Simulation summary

## lead selenide Pb2Se5 (C2, no. 5), level: amset-hse06, length: 12, thickness: 3, oxide: 0.7, gates: 2, supply: 0.6, off: -8
DEVSIM on a coarser mesh, from AMSET on HSE06's bands results
ION of the RO nFET: 537 μA/μm
pFET on-current in the ring oscillator: 628 μA/μm

## PbSe3 (P21/m)
DEVSIM on a coarser mesh, from AMSET on HSE06's bands results
remark: with a gap too narrow to bar tunnelling
ION of the RO nFET: 911 μA/μm
pFET on-current in the ring oscillator: 885 μA/μm